Co deposition on an Co(0001) substrate by thermal ALD with sequential exposures to CoCl₂ and then (CH₃)₃CNH₂, doses: 10 Pa for 2 s then 100 Pa for 10 s, with 5 s purges | a mean-field microkinetic model on rev-vdW-DF2 (worse than guessing on published processes) (remark: this model missed its lab check; growth may be false or begin too cold, as the functionals may put it too far downhill; no growth of Co, with solid CoCl2 favoured; growth may be false, as a reactant would probably just condense) | net areal density of Co atoms added per cycle at 200 °C 0.00 atoms/nm²